LiNiPO4 (space group Cmcm) / r2SCAN+U / volume expansion on Li insertion, relative to the empty host 5.8 % / average potential vs. Li metal for complete Li removal 5.06 V / average lithium binding energy Eb 5.06 eV per atom / E_hull of the fully Li-depleted phase (that phase excluded from the hull) 118 meV atom⁻¹ / E_hull after complete Li extraction 118 meV atom⁻¹
LiCrGe2O6 (space group C2/c) / r2SCAN+U / volume expansion on Li insertion, relative to the empty host 2.7 % / average potential vs. Li metal for complete Li removal 4.60 V / average lithium binding energy Eb 4.60 eV per atom / E_hull of the fully Li-depleted phase (that phase excluded from the hull) 148 meV atom⁻¹ / E_hull after complete Li extraction 148 meV atom⁻¹